DFT results

When CrTiS4 (P2/m) is calculated with r²SCAN+rVV10, the net moment μ_net of the free-standing layer is 2.17 μB per formula unit, the overall nucleus-to-nucleus thickness of the 2D sheet is 2.87 Å, the layer strain upon isolation from the bulk is -0.2 %, the interlayer distance in the bulk crystal is 5.92 Å and the shortest interatomic distance between layers is 3.59 Å.